Simulation summary

crystal  case  theory  remark  d_O-C [Å]  H-bond distance as acceptor, measured to the H on the donor O [Å]  height above the topmost non-hydrogen atom of the adsorbate-free surface [Å]
CH3-terminated amorphous SiO2 (4.1 Si-CH3 nm⁻²)  O atom (in a molecule with no bond to the surface; bonded to C; accepting an H bond from O) of intact adsorbed hexafluoroacetylacetone (enol), coverage = 0.69/nm2  r2SCAN+rVV10  one small patch, and a learned potential made the glass; at best metastable, as a reacted form is lower  1.23  1.69  -1.6